Simulation summary

- Ba2NdSbO6 (space group R-3, no. 148), Sm_Nd, at the chemical potential limit most favorable to the defect: r2SCAN with HSE06 band edges (remark: further charges may be stable) defect formation energy at mid-gap 0.07 eV
- Sr2MgWO6 (space group I4/m, no. 87), Mg_Sr, at the chemical potential limit most favorable to the defect: r2SCAN with HSE06 band edges (remark: further charges may be stable) defect formation energy at mid-gap 1.68 eV
- Zr3Sn2Se8 (space group C2/m, no. 12), V_Zr, Wyck. 2a, frac. coords. 0 0 0, most defect-favoring growth limit: r2SCAN+rVV10 with HSE06 band edges (remark: further charges may be stable) defect formation energy at mid-gap 0.67 eV
- KNaTe (space group Pnma), interstitial Na, in the growth that favours it most: r2SCAN+rVV10 with HSE06 band edges defect formation energy at mid-gap 0.12 eV
- CaCuP (space group P6_3/mmc, no. 194), Cu_i, at the chemical potential limit most favorable to the defect: r2SCAN with HSE06 band edges defect formation energy at mid-gap 2.81 eV
- MgSO4 (space group Cmcm, no. 63), Sc_Mg, at the chemical potential limit most favorable to the defect: r2SCAN with HSE06 band edges defect formation energy at mid-gap 1.43 eV
- RhTe6I3 (space group R-3c, no. 167), Se_I, equilibrated with the crystal's decomposition phases: r2SCAN+rVV10 with HSE06 band edges (remark: further charges may be stable) defect formation energy at mid-gap 0.36 eV
- β-HgS (space group F-43m), In on Hg's site, in the growth that favours it most: r2SCAN+rVV10 with HSE06 band edges (remark: Its formation energy is below zero at every Fermi level, so either the crystal takes up this defect in bulk, or a competing phase that would limit it isn't listed) defect formation energy at mid-gap -0.55 eV
- ordered W0.875Mo0.125Se2 (space group P-6m2, no. 187), V_Mo, at the chemical potential limit most favorable to the defect: r2SCAN+rVV10 with HSE06 band edges defect formation energy at mid-gap 3.20 eV
- Tl3BSe3 (space group P2_1/m, no. 11), Si_B, at the chemical potential limit most favorable to the defect: r2SCAN+rVV10 with HSE06 band edges defect formation energy at mid-gap 1.31 eV
- KAgHfTe2Se (space group P2_1/m, no. 11), N_Se, at the chemical potential limit most favorable to the defect: r2SCAN+rVV10 with HSE06 band edges defect formation energy at mid-gap 0.58 eV
- SrSnO3 (space group Imma, no. 74), F_O, Wyckoff 4e, fractional coordinates (0, 0.25, 0.93), defect formation energy minimized over allowed chemical potentials: r2SCAN with HSE06 band edges (remark: further charges may be stable; The perfect crystal gains by a distortion that a defect or a carrier set off in another calculation, so it is probably unstable at 0 K, and these numbers are for the undistorted form) defect formation energy at mid-gap -0.43 eV
- LiTlHPO3 (space group C2, no. 5), N_O, Wyckoff position 4c at (0.15, 0.56, 0.59), chemical potentials set by the host's decomposition phases: r2SCAN+rVV10 with HSE06 band edges (remark: further charges may be stable) defect formation energy at mid-gap 2.88 eV
- ordered Cd0.5Zn0.5Te (space group R3m, no. 160), V_Te, Wyck. 3a, frac. coords. 0 0 0.62, most defect-favoring growth limit: r2SCAN+rVV10 with HSE06 band edges defect formation energy at mid-gap 1.14 eV
- CaZn2As2 (space group P-3m1, no. 164), Zn_As, at the chemical potential limit most favorable to the defect: r2SCAN with HSE06 band edges defect formation energy at mid-gap 2.09 eV
- Rb2Se2 (space group P-62m), Sb on Se's site, site 4h at 1/3 2/3 0.2, in the growth that favours it most: r2SCAN+rVV10 with HSE06 band edges defect formation energy at mid-gap 2.62 eV
- orthorhombic LaGaO3, O_i, at the chemical potential limit most favorable to the defect: r2SCAN with HSE06 band edges (remark: further charges may be stable) defect formation energy at mid-gap 3.09 eV
- YAgSnS3 (space group Pnma, no. 62), V_Y, at the chemical potential limit most favorable to the defect: r2SCAN with HSE06 band edges (remark: further charges may be stable) defect formation energy at mid-gap 0.52 eV
- Zn4TeSe3 (space group P-43m), Te on Zn's site, in the growth that favours it most: r2SCAN+rVV10 with HSE06 band edges defect formation energy at mid-gap 2.25 eV
- K5AuP2 (space group P63/mmc), K vacancy, site 4f at 1/3 2/3 0.05, in the growth that favours it most: r2SCAN+rVV10 with HSE06 band edges (remark: further charges may be stable) defect formation energy at mid-gap 0.49 eV
- skutterudite Rh2Ge3Se3, H_i, at the chemical potential limit most favorable to the defect: r2SCAN with HSE06 band edges defect formation energy at mid-gap 1.05 eV
- Ca(SCN)2 (space group C2/c, no. 15), S_N, equilibrated with the crystal's decomposition phases: r2SCAN with HSE06 band edges defect formation energy at mid-gap 2.24 eV
- Cd3Te2Se (space group Cc, no. 9), Se_i, at the chemical potential limit most favorable to the defect: r2SCAN+rVV10 with HSE06 band edges defect formation energy at mid-gap 1.82 eV
- NaCl-type BaSe, N_Se, at the chemical potential limit most favorable to the defect: r2SCAN+rVV10 with HSE06 band edges defect formation energy at mid-gap 1.81 eV
- K3ErSi3O8(OH)2 (space group Pnma), interstitial Si, in the growth that favours it most: r2SCAN with HSE06 band edges (remark: further charges may be stable) defect formation energy at mid-gap 7.46 eV
- La3AgSiS7 (space group P6_3, no. 173), Zr_La, at the chemical potential limit most favorable to the defect: r2SCAN with HSE06 band edges (remark: further charges may be stable) defect formation energy at mid-gap 1.07 eV
- AgBiCr2O8 (space group I-4, no. 82), V_Bi, equilibrated with the crystal's decomposition phases: r2SCAN with HSE06 band edges (remark: further charges may be stable; By its imaginary polar vibration the perfect crystal would distort at 0 K, and these numbers are for the undistorted form) defect formation energy at mid-gap 2.36 eV
- LaY7O12 (space group C2/c, no. 15), Mg_Y, Wyckoff site 4b, x = 0, y = 0.5, z = 0, growth conditions minimizing the defect formation energy: r2SCAN with HSE06 band edges defect formation energy at mid-gap 0.72 eV
- CsSbPo2 (space group P21/c), Te on Sb's site, in the growth that favours it most: r2SCAN+rVV10 with HSE06 band edges defect formation energy at mid-gap 0.75 eV
- Ag2Ta4O11 (space group R-3c, no. 167), V_O, 36f site at (0.03, 0.28, 0.53), in equilibrium with the host's decomposition products: r2SCAN with HSE06 band edges (remark: further charges may be stable) defect formation energy at mid-gap 2.53 eV
- MoO3 (space group Pna2_1, no. 33), F_O, Wyck. 4a, frac. coords. 0.25 0.27 0.04, most defect-favoring growth limit: r2SCAN with HSE06 band edges (remark: further charges may be stable) defect formation energy at mid-gap -0.95 eV
- rock-salt SrSe (space group Fm-3m, no. 225), Na_Sr, at the chemical potential limit most favorable to the defect: r2SCAN+rVV10 with HSE06 band edges (remark: further charges may be stable) defect formation energy at mid-gap -0.14 eV